Calculated properties

Ba₂TiSnO₆ (Fm-3m, No. 225) by PBEsol -> enthalpy of mixing ΔH_mix from the Pm-3m end members BaTiO₃ and BaSnO₃ -9.563 meV/atom